First-principles data

Zr4O5N2 (space group Fmm2) by HSE06 → computed minimum direct band gap 4.18 eV
HgHf2Zr3Ta2O16 (space group P1) by r2SCAN → formation energy from the elements -3.23 eV per atom